{"compound": "tetradymite Bi14Te13S8", "method": "the study of doping limits (r2SCAN+rVV10, against HSE06's band edges)", "CBM energy minus n-type Fermi-level pinning energy [eV]": -0.23}
{"compound": "AgCd2AlTe4", "space_group": "I-42m, tetragonal", "method": "the study of doping limits (r2SCAN+rVV10, against HSE06's band edges)", "CBM energy minus n-type Fermi-level pinning energy [eV]": 0.66, "VBM-referenced Fermi energy at the hole-doping limit [eV]": 0.37, "lower of the two doping limits, each measured into the gap from its band edge [eV]": 0.37}
{"compound": "chalcopyrite AgInSe2", "space_group": "I-42d", "method": "the study of doping limits (r2SCAN, against HSE06's band edges)", "CBM energy minus n-type Fermi-level pinning energy [eV]": -0.29, "VBM-referenced Fermi energy at the hole-doping limit [eV]": -0.06, "larger of the doping-limit offsets EC − E_lim(n) and E_lim(p) − EV [eV]": -0.06}
{"compound": "Mg2Cd3Se5", "space_group": "I-4m2", "method": "the study of doping limits (r2SCAN+rVV10, against HSE06's band edges)", "CBM energy minus n-type Fermi-level pinning energy [eV]": -0.57, "VBM-referenced Fermi energy at the hole-doping limit [eV]": 0.10, "lower of the two doping limits, each measured into the gap from its band edge [eV]": -0.57}
{"compound": "Tl2BeCl4", "space_group": "P2_1/m, monoclinic", "method": "the study of doping limits (r2SCAN+rVV10, against HSE06's band edges)", "CBM energy minus n-type Fermi-level pinning energy [eV]": 1.03}
{"compound": "CuTaO3", "space_group": "C2/m", "method": "the study of doping limits (r2SCAN, against HSE06's band edges)", "CBM energy minus n-type Fermi-level pinning energy [eV]": 1.50, "VBM-referenced Fermi energy at the hole-doping limit [eV]": 0.77}
{"compound": "CdGaSbTe", "space_group": "R3m, rhombohedral", "method": "the study of doping limits (r2SCAN, against HSE06's band edges)", "CBM energy minus n-type Fermi-level pinning energy [eV]": -0.497, "VBM-referenced Fermi energy at the hole-doping limit [eV]": -0.06}
{"compound": "ottemannite Sn2S3", "space_group": "Pnma", "method": "the study of doping limits (r2SCAN+rVV10, against HSE06's band edges)", "CBM energy minus n-type Fermi-level pinning energy [eV]": -0.08, "VBM-referenced Fermi energy at the hole-doping limit [eV]": -0.04, "lower of the two doping limits, each measured into the gap from its band edge [eV]": -0.08}
{"compound": "dolomite-type MgSn(BO3)2", "method": "the study of doping limits (r2SCAN, against HSE06's band edges)", "CBM energy minus n-type Fermi-level pinning energy [eV]": 1.00, "VBM-referenced Fermi energy at the hole-doping limit [eV]": 1.71}
{"compound": "β-distrontium silicate", "method": "the study of doping limits (r2SCAN, against HSE06's band edges)", "CBM energy minus n-type Fermi-level pinning energy [eV]": 0.87, "VBM-referenced Fermi energy at the hole-doping limit [eV]": 0.88}
{"compound": "ordered Cd0.5Zn0.5Te0.25Se0.75", "space_group": "C2, monoclinic", "method": "the study of doping limits (r2SCAN, against HSE06's band edges)", "CBM energy minus n-type Fermi-level pinning energy [eV]": -0.472, "VBM-referenced Fermi energy at the hole-doping limit [eV]": -0.22}
{"compound": "Bi2Se2S", "space_group": "Pnma, orthorhombic", "method": "the study of doping limits (r2SCAN+rVV10, against HSE06's band edges)", "CBM energy minus n-type Fermi-level pinning energy [eV]": -0.02, "VBM-referenced Fermi energy at the hole-doping limit [eV]": 0.24, "larger of the doping-limit offsets EC − E_lim(n) and E_lim(p) − EV [eV]": 0.24}
{"compound": "Hg2ZnSe3", "space_group": "Cc, monoclinic", "method": "the study of doping limits (r2SCAN+rVV10, against HSE06's band edges)", "CBM energy minus n-type Fermi-level pinning energy [eV]": -0.61, "VBM-referenced Fermi energy at the hole-doping limit [eV]": -0.14, "lower of the two doping limits, each measured into the gap from its band edge [eV]": -0.61}
{"compound": "MgCN2", "space_group": "R-3m", "method": "the study of doping limits (r2SCAN, against HSE06's band edges)", "CBM energy minus n-type Fermi-level pinning energy [eV]": 0.839, "VBM-referenced Fermi energy at the hole-doping limit [eV]": 1.18}
{"compound": "Mg3BiSb", "space_group": "P3m1, trigonal", "method": "the study of doping limits (r2SCAN, against HSE06's band edges)", "CBM energy minus n-type Fermi-level pinning energy [eV]": -0.377}
{"compound": "ordered Ge0.125Si0.875", "space_group": "I-43m, cubic", "method": "the study of doping limits (r2SCAN+rVV10, against HSE06's band edges)", "CBM energy minus n-type Fermi-level pinning energy [eV]": -1.01, "VBM-referenced Fermi energy at the hole-doping limit [eV]": -1.39}
{"compound": "CrVO4-type thallic phosphate", "method": "the study of doping limits (r2SCAN, against HSE06's band edges)", "CBM energy minus n-type Fermi-level pinning energy [eV]": -0.75}
{"compound": "Ba2H2S", "space_group": "P-3m1, trigonal", "method": "the study of doping limits (r2SCAN+rVV10, against HSE06's band edges)", "CBM energy minus n-type Fermi-level pinning energy [eV]": 0.01, "VBM-referenced Fermi energy at the hole-doping limit [eV]": 2.35}
{"compound": "SbAsSe3", "space_group": "Pnma, orthorhombic", "method": "the study of doping limits (r2SCAN+rVV10, against HSE06's band edges)", "CBM energy minus n-type Fermi-level pinning energy [eV]": 0.20, "VBM-referenced Fermi energy at the hole-doping limit [eV]": 0.00}
{"compound": "MgSbO3", "space_group": "R3, rhombohedral", "method": "the study of doping limits (r2SCAN, against HSE06's band edges)", "CBM energy minus n-type Fermi-level pinning energy [eV]": 3.42, "VBM-referenced Fermi energy at the hole-doping limit [eV]": 2.87}
{"compound": "Cu2BeGeTe4", "space_group": "I-4, tetragonal", "method": "the study of doping limits (r2SCAN+rVV10, against HSE06's band edges)", "CBM energy minus n-type Fermi-level pinning energy [eV]": 0.23, "VBM-referenced Fermi energy at the hole-doping limit [eV]": -0.19}
{"compound": "Th2S3-type dititanium trioxide", "space_group": "Pnma, orthorhombic", "method": "the study of doping limits (r2SCAN+rVV10, against HSE06's band edges)", "CBM energy minus n-type Fermi-level pinning energy [eV]": -0.87, "VBM-referenced Fermi energy at the hole-doping limit [eV]": -1.35}
{"compound": "HgCd3Te4", "space_group": "I-42m", "method": "the study of doping limits (r2SCAN, against HSE06's band edges)", "CBM energy minus n-type Fermi-level pinning energy [eV]": -0.25, "VBM-referenced Fermi energy at the hole-doping limit [eV]": -0.19}
{"compound": "AgHg2GaTe4", "space_group": "I-42m", "method": "the study of doping limits (r2SCAN, against HSE06's band edges)", "CBM energy minus n-type Fermi-level pinning energy [eV]": -0.23, "VBM-referenced Fermi energy at the hole-doping limit [eV]": 0.15}
{"compound": "ordered ZnSnAs1.5P0.5", "space_group": "C2, monoclinic", "method": "the study of doping limits (r2SCAN+rVV10, against HSE06's band edges)", "CBM energy minus n-type Fermi-level pinning energy [eV]": -0.10, "VBM-referenced Fermi energy at the hole-doping limit [eV]": -0.15}
{"compound": "chalcopyrite lithium aluminum ditelluride", "method": "the study of doping limits (r2SCAN, against HSE06's band edges)", "CBM energy minus n-type Fermi-level pinning energy [eV]": 0.86, "VBM-referenced Fermi energy at the hole-doping limit [eV]": 0.29, "larger of the doping-limit offsets EC − E_lim(n) and E_lim(p) − EV [eV]": 0.86}
{"compound": "CsIn5S8", "space_group": "C2/m, monoclinic", "method": "the study of doping limits (r2SCAN+rVV10, against HSE06's band edges)", "CBM energy minus n-type Fermi-level pinning energy [eV]": 0.02}
{"compound": "ordered Hg0.75Zn0.25Te", "space_group": "I-42m, tetragonal", "method": "the study of doping limits (r2SCAN, against HSE06's band edges)", "CBM energy minus n-type Fermi-level pinning energy [eV]": -0.50, "VBM-referenced Fermi energy at the hole-doping limit [eV]": -0.39}
{"compound": "chalcopyrite silver selenogallate", "method": "the study of doping limits (r2SCAN, against HSE06's band edges)", "CBM energy minus n-type Fermi-level pinning energy [eV]": 0.26, "VBM-referenced Fermi energy at the hole-doping limit [eV]": -0.25, "larger of the doping-limit offsets EC − E_lim(n) and E_lim(p) − EV [eV]": 0.26}
{"compound": "defect chalcopyrite CdAl2Te4", "method": "the study of doping limits (r2SCAN, against HSE06's band edges)", "CBM energy minus n-type Fermi-level pinning energy [eV]": 0.43, "VBM-referenced Fermi energy at the hole-doping limit [eV]": 0.49, "lower of the two doping limits, each measured into the gap from its band edge [eV]": 0.43}
{"compound": "CuAlSiSe4", "space_group": "I-4, tetragonal", "method": "the study of doping limits (r2SCAN+rVV10, against HSE06's band edges)", "CBM energy minus n-type Fermi-level pinning energy [eV]": 1.51, "VBM-referenced Fermi energy at the hole-doping limit [eV]": 0.39}
{"compound": "zinc diazide (Zn(N3)2)", "space_group": "P2_1/c, monoclinic", "method": "the study of doping limits (r2SCAN+rVV10, against HSE06's band edges)", "CBM energy minus n-type Fermi-level pinning energy [eV]": 1.72, "VBM-referenced Fermi energy at the hole-doping limit [eV]": 2.93}